crystal; symmetry; theory; calculated minimum direct band gap [eV]
MnLi2N2; Ibam; HSE06; 2.14
Cs3LaCl6; Fm-3m; HSE06; 6.00